Calculated properties

We ran Stillinger-Weber (force field) on Zn2TeSe (space group #115) and found that its ZnTe–ZnSe mixing energy (F-43m endmembers as reference) is 16.90 meV per atom.